* 4H-SiC, (Sc_Si–V_C) defect complex, hk configuration, C(h) and Si(k) sites, total magnetic moment 0 μ_B for q = -1 and 1 μ_B for q = -2: DD-r²SCAN (remark: the spin is unsure; a lower electronic state was found; such values missed their lab check) vertical emission energy for radiative electron capture at charge state -1 0.22 eV, vertical photoionisation energy for electron release from charge state -2 1.21 eV, vertical photoluminescence energy for hole capture at charge -2 2.29 eV, vertical photoionization energy for hole emission from charge state -1 3.28 eV
* β-Ga2O3, (Ca_Ga–V_Ga) defect complex, on two Ga sites with 4 and 6 O neighbours (mean bond lengths 1.84 and 2.00 Å, respectively), total moment 2 μB at q = +2 and 1 μB at q = +1, metastable geometry at q = +2 and +1: r2SCAN meta-GGA (remark: one charge is never the lowest (negative U); the same atoms are lower as another defect; may be a broken-symmetry spin state; one charge would lose its carrier to a band; such energies were too low in their lab check) vertical emission energy for radiative electron capture at charge state +2 3.00 eV
* monoclinic HfO2, (In_Hf–H_i) defect complex, net magnetization 1 μB (q = -1), 0 μB (q = -2), metastable geometry for q = -2: HSE06 hybrid DFT (remark: one charge is never the lowest (negative U); a lower electronic state was found; the pair isn't bound at some charges; one charge would lose its carrier to a band; the host also self-traps holes; such energies were too low in their lab check) vertical photoluminescence energy for hole capture at charge -2 4.98 eV
* β-Si3N4, (V_Si–H_i) defect complex, net magnetization 0 μB (q = -1), 1 μB (q = -2), metastable geometry for q = -2: HSE06 hybrid DFT (remark: a lower electronic state was found; one charge is never the lowest (negative U); such energies were too low in their lab check) vertical emission energy for radiative electron capture at charge state -1 0.08 eV, vertical photoionisation energy for electron release from charge state -2 5.58 eV, vertical photoluminescence energy for hole capture at charge -2 0.18 eV, vertical photoionization energy for hole emission from charge state -1 5.69 eV
* α-quartz SiO2, (C_O–Cu_i) defect complex, net magnetization 1 μB (q = 0), 0 μB (q = -1), metastable geometry for q = -1: DD-r²SCAN (remark: such values missed their lab check) vertical emission energy for radiative electron capture at charge state 0 2.07 eV, vertical photoionisation energy for electron release from charge state -1 4.20 eV, vertical photoluminescence energy for hole capture at charge -1 6.38 eV, vertical photoionization energy for hole emission from charge state 0 8.51 eV
* wurtzite AlN, As_N defect, total magnetization (μB): 1 for q = +1, 0 for q = 0: DD-r²SCAN (remark: such values missed their lab check) vertical emission energy for radiative electron capture at charge state +1 4.04 eV, vertical photoionisation energy for electron release from charge state 0 5.72 eV, vertical photoluminescence energy for hole capture at charge 0 0.92 eV, vertical photoionization energy for hole emission from charge state +1 2.61 eV
* alpha-GaN, (Cd_Ga–Mg_Ga) defect complex, total magnetization (μB): 1 for q = -1, 0 for q = -2: HISS (remark: the pair isn't bound at some charges; such values missed their lab check) vertical emission energy for radiative electron capture at charge state -1 1.90 eV, vertical photoionisation energy for electron release from charge state -2 3.15 eV, vertical photoluminescence energy for hole capture at charge -2 0.91 eV, vertical photoionization energy for hole emission from charge state -1 2.15 eV
* diamond cubic Si, (Pt_Si–Sb_Si) defect complex, total magnetization (μB): 1 for q = 0, 0 for q = -1: HISS (remark: the spin is unsure; such values missed their lab check) vertical emission energy for radiative electron capture at charge state 0 0.11 eV, vertical photoionisation energy for electron release from charge state -1 0.52 eV, vertical photoluminescence energy for hole capture at charge -1 0.90 eV, vertical photoionization energy for hole emission from charge state 0 1.31 eV
* ordered Hf0.5Zr0.5O2 (space group Pc, no. 7), C_O defect, on the O sublattice with 2 Hf and 2 Zr neighbours, average bond length 2.19 Å, total magnetization 0 μB for q = +4 and 1 μB for q = +3, in a metastable structure at q = +4: HSE06 hybrid DFT (remark: it has rearranged away from the named sites; such energies were too low in their lab check) vertical emission energy for radiative electron capture at charge state +4 1.64 eV, vertical photoionisation energy for electron release from charge state +3 4.58 eV
* C-type Y2O3, Sn_Y defect, at the Y site with 6 O neighbors (average distance 2.28 Å), spin moment 1 μB in the 0 charge state and 0 μB in the -1 charge state: DD-r²SCAN (remark: one charge is never the lowest (negative U); such values missed their lab check) vertical emission energy for radiative electron capture at charge state 0 1.02 eV, vertical photoionisation energy for electron release from charge state -1 3.97 eV
* monoclinic ZrO2 (space group P21/c), vanadium (V, which isn't a vacancy) on Zr's site, net spin 1 μB at charge +2 and 0 μB at charge +1: HSE06 hybrid DFT (remark: the same atoms are lower as another defect; such energies were too low in their lab check) vertical emission energy for radiative electron capture at charge state +2 3.60 eV
* bixbyite In2O3, Hg_In defect, at the In site with 6 O neighbors (average distance 2.19 Å), spin moment 0 μB in the +1 charge state and 1 μB in the 0 charge state: HSE06 hybrid DFT (remark: such energies were too low in their lab check) vertical emission energy for radiative electron capture at charge state +1 0.69 eV, vertical photoionisation energy for electron release from charge state 0 2.55 eV